Calculated properties

- clean (100)-oriented TiN surface, reaction Mo(NtBu)2(NMe2)2 → Mo(NtBu)2(NMe2)* + NMe2* (Mo(NtBu)2(NMe2)2 = bis(tert-butylimido)bis(dimethylamido)molybdenum) at a full inhibitor layer of acetic acid (bound by AcOH → C2H3O2* + ½ H2; 5.6 per nm²), less one molecule per cell,, cell footprint 1.78 nm²: optB88-vdW//r²SCAN+rVV10 (remark: not checked against measurements) energy of the adsorbed products relative to the separated reactants -0.10 eV